LaAu2Ga2 [I4/mmm] by DFT-r2SCAN => absorption of a small sphere in water (400 to 700 nm) 26 μm²/μm³, absorption of a small sphere in water (700 to 1350 nm) 5.2 μm²/μm³
Ba2Sc2Ge2O [I4/mmm] by r2SCAN+rVV10 => mean Bader charge (Ba) 1.16 e, mean Bader charge (Sc) 1.62 e, mean Bader charge (Ge) -2.04 e, mean Bader charge (O) -1.49 e
Zr6C3O2N [C2/m] by DFT-r2SCAN => width of hyperbolic range 0.00 eV, mean interband ε2 from 800 to 2500 nm 35
YPdGe [Imm2] by DFT-r2SCAN => nearest neighbours (Pd–Ge) 2.54 Å, nearest neighbours (Y–Pd) 2.96 Å, nearest neighbours (Y–Ge) 3.00 Å
HfV2MoO6 [R3] by r2SCAN+U => energy above hull 65 meV/atom, density 6.88 g/cm³, formation energy with spin-orbit coupling -2.683 eV/atom
NaFe3V3O12 [P1] by r2SCAN+U => mean Bader charge (Na) 0.90 e, mean Bader charge (Fe) 1.84 e, mean Bader charge (V) 2.30 e, mean Bader charge (O) -1.11 e
LaRhAl2 [Cmcm] by DFT-r2SCAN => field gradient Vzz (Al) 2.39 ×10²¹ V/m², field gradient's asymmetry (Al) 0.03, quadrupole coupling size (Al) 8.48 MHz, highest NQR line (Al) 2.54 MHz
FePt4Au [P4/mmm] by DFT-r2SCAN => interband ε2 (3 eV) 12, interband ε2 (5 eV) 5.7
KHgF2 [Pm] by DFT-r2SCAN => electron mass (at 5° from the normal to the bc plane) 0.75 m_e, electron mass (along b) 1.2 m_e, electron mass (at 5° from c) 2.2 m_e
C2H8BiGeNS4 [P21] by r2SCAN+rVV10 => quadrupole coupling size (Bi) 101 MHz, highest NQR line (Bi) 15.6 MHz, field gradient Vzz (Ge) 3.63 ×10²¹ V/m², field gradient's asymmetry (Ge) 0.93, quadrupole coupling size (Ge) 17.2 MHz, highest NQR line (Ge) 2.66 MHz
Yb2AlSi2 [P4/mbm] by DFT-r2SCAN => electrons per atom (filled shells, Si 3p) 2.8, band centre from the Fermi level (filled shells, Si 3p) -2.86 eV
V3SiC [Cmcm] by DFT-r2SCAN => elastic constant (C11) 364 GPa, elastic constant (C12) 190 GPa, elastic constant (C13) 148 GPa, elastic constant (C22) 298 GPa, elastic constant (C23) 142 GPa, elastic constant (C33) 468 GPa